crystal, case, functional, remark, "passivation energy ΔE_pass relative to solid orthorhombic S₈ (negative = exothermic), EF at midgap of amorphous In₂O₃ [eV]", "energy change on passivating with H₂S and liberating H₂ (negative if exothermic), EF at mid-gap of amorphous In₂O₃ [eV]"
V_O with added S near the a-HfO₂/a-In₂O₃ interface, 2.0 Å into the amorphous HfO2 from interface 1, r2SCAN meta-GGA, one site in one model; a lower state of another sort isn't counted; a lower structure may be missing; includes a wider rearrangement of the stack; not checked against measurements, -2.07, -1.79